Simulation summary

crystal  symmetry  case  theory  remark  normal Hall coefficient at 295 K (low field along a, negative for n-type conduction) [×10⁻¹⁰ m³/C]  low-field ordinary Hall coefficient RH at 295 K for B ∥ c [×10⁻¹⁰ m³/C]  295 K ordinary Hall coeff. (low field, avg. over directions, − for electrons, + for holes) [×10⁻¹⁰ m³/C]
tetragonal CaNi2As2  I4/mmm, No. 139  r2SCAN structure  HSE06 + Boltzmann transport with a constant relaxation time  the same calculation in r2SCAN missed its lab check on Hall coefficients for a constant mean free path  1.14  -0.608  0.558